ωB97M-V//ωB97X-D3(BJ) run on the gas-phase dissociative ionization e⁻ + TiCpH2 → TiCpH + H⁺ + 2 e⁻ (remark: not checked against measurements) finished: thermochemical reaction threshold ΔE(0 K) = 15.87 eV